DFT results

sapphire (aluminium oxide), Zr–Zr complex (Zr_Al–Zr_Al), charge -1, spin 1/2, about Ci symmetry, nucleus: Al with 6 O at 1.74 to 2.05 Å, 3.33 Å from the atom with the most spin, mean of 2 alike; HSE06; ²⁷Al nuclear quadrupole coupling constant (NQCC) -10.2 MHz; η_Q 0.26; net unpaired spin inside the atomic Voronoi polyhedron 0.003 electrons; atomic s spin population ρ_s (PAW sphere) 0.002 electrons; N_p↑ − N_p↓ in the atom's PAW sphere 0.002 electrons; d-projected spin magnetization within the atom's PAW sphere 0.001 electrons
wurtzite AlN (P63mc), Zn on Al's site, charge 0, spin 1/2, about C3v symmetry, nucleus: Al with 4 N at 1.85 to 1.91 Å, 3.76 Å from the atom with the most spin, mean of 6 alike; PBEsol on HSE06 geometries; ²⁷Al nuclear quadrupole coupling constant (NQCC) -3.13 MHz; net unpaired spin inside the atomic Voronoi polyhedron 0.000 electrons